Simulation summary

We ran r2SCAN+D3(BJ) on P_S (site 4 of 4) in ordered W0.5Mo0.5S2 (R3m, rhombohedral) (1 of 16 replaced) and found that its lattice parameter a is 3.185 Å, its cell length c is 36.15 Å, its average distance from the impurity site to the 3 nearest atoms is 2.402 Å and its ΔV/V (per-atom volumes) is -1.296 %.